When GaAl3In4S2Se6 (P3m1, No. 156) is calculated with PET-OMat-S+D3(BJ) (machine-learned potential), the volume per atom is 25.8 Å³/atom.